First-principles data

| Formula | Symmetry | Case | Method | Result |
|---|---|---|---|---|
| MnNi7 | Fm-3m | - | DFT (r2SCAN) | energy of formation -0.09 eV per atom |
| cubic Ni3SnN | Pm-3m | -3% biaxial strain in the (111) plane | HISS | calculated band gap 0.00 eV |
| tetragonal BaWO4 | - | - | PBE0+SOC | volume 16.9 Å³ per atom |
| AuNi2In | I-4m2 | - | DFT (PBEsol) | bulk modulus 168 GPa |